DFT-PBEsol predicts that stannite Cu$_2$HgGeTe$_4$ has a V/N of 28.0 A^3/atom. EAM (force field) gives Ni$_4$CuAg$_2$ (Cmcm, orthorhombic) a V/N of 13.2 A^3/atom. SevenNet-0 (machine-learned potential) predicts that monoclinic YMn3Al2Ga2O12 (C2/m) (remark: not the ground state) has a V/N of 9.9 A^3/atom. PET-OMat-S (machine-learned potential) gives LaScPt$_2$Ge$_2$ (P$\bar{3}$m1, trigonal) a V/N of 20.1 A^3/atom.